First-principles data

| crystal | space group | system | theory | remark | E_surf [J/m^2] | measured |
|---|---|---|---|---|---|---|
| CdZnSeTe | R3m | (11-20) surface, 4.3 Å film | r²SCAN | - | 0.28 | - |
| OsCoSb4 | P2/m | (110) surface, 5.6 Å film | PET-OMat-S (machine-learned potential) | - | 0.49 | - |
| (010) orthorhombic PdPtGeSi surface | Pmc2₁ | film thickness 18.5 Å | LDA | doubtful: it includes the strain energy of another functional's geometry | 2.12 | - |
| (001) alpha-tellurium dioxide surface | - | film thickness 9.3 Å | MACE-MPA-0 (machine-learned potential) | - | 0.60 | - |
| AuGaTe2 | R3m | (11-20) surface, 4.5 Å film | GGA-PBEsol | doubtful: it includes the strain energy of another functional's geometry | 0.15 | - |
| (100) orthorhombic AlGa surface | Cmmm | film thickness 6.1 Å | PET-MAD-S 1.6 (machine-learned potential) | - | 0.70 | - |
| (112̄0) trigonal PtSTe surface | P3m1 | film thickness 5.8 Å | GGA-PBE | - | 0.70 | - |
| (110) orthorhombic VTiGe₄ surface | F222 | film thickness 4.3 Å | GGA-PBE | - | 0.95 | - |
| ferruccite (sodium fluoroborate) | - | (001)-oriented surface, film thickness 6.9 Å | GGA-PBEsol | doubtful: it includes the strain energy of another functional's geometry | 0.12 | - |
| K2S | Fm-3m | (111) surface, 8.5 Å film | TPSS | doubtful: it includes the strain energy of another functional's geometry | 0.15 | - |
| (112̄0) rhombohedral SnBeAs₂ surface | R3m | film thickness 4.0 Å | BLYP+D3(BJ) | - | 0.88 | - |
| orthorhombic TiSe (titanium monoselenide) | Pnma | (100)-oriented surface, film thickness 16.0 Å | GGA-PBE | doubtful: it includes the strain energy of another functional's geometry | 1.44 | - |
| (100) monoclinic In₂Sc₃N₅ surface | C2/m | film thickness 9.3 Å | GGA-PBEsol | - | 2.91 | - |
| (010) orthorhombic Mo₃Ta₂ surface | Fmmm | film thickness 4.6 Å | GGA-PBE | - | 2.61 | - |
| (001) monoclinic TaInS₂Se₂ surface | P2₁/c | film thickness 12.7 Å | GGA-PBEsol | - | 0.21 | - |
| (110) orthorhombic Pd₂CoFe surface | Pmmm | film thickness 4.4 Å | PW91 | doubtful: it includes the strain energy of another functional's geometry | 1.70 | - |
| A-type Y2O3 | P-3m1 | (0001) surface, 11.6 Å film | GGA-PBEsol | - | 0.86 | Y2O3 (cubic, Ia-3): mean surface energy 1.66 J/m² (surface enthalpy) |
| orthorhombic HfO₂ (hafnia) | Pca2₁ | (100)-oriented surface, film thickness 10.4 Å | GGA-PBEsol | - | 1.60 | - |
| (010) orthorhombic MoW₂Nb surface | Cmm2 | film thickness 6.7 Å | GGA-PBEsol | - | 3.29 | - |
| (112̄0) rhombohedral perovskite cesium germanium trichloride surface | - | film thickness 7.7 Å | SevenNet-l3i5+D3(BJ) (machine-learned potential) | - | 0.16 | - |
| monoclinic NaSbO₂ (sodium antimonite) | C2/c | (001)-oriented surface, film thickness 4.4 Å | TPSS | doubtful: it includes the strain energy of another functional's geometry | 0.33 | - |
| Al4SiO8 | C2/m | (001) surface, 7.4 Å film | LDA | doubtful: it includes the strain energy of another functional's geometry | 2.29 | - |
| (100) orthorhombic MoOS surface | Cmmm | film thickness 10.4 Å | GGA-PBE | - | 0.48 | - |
| Cu | Fm-3m | (110) surface, 18.9 Å film | GGA-PBEsol | - | 1.90 | Cu (Fm-3m): mean surface energy 1.65 J/m² |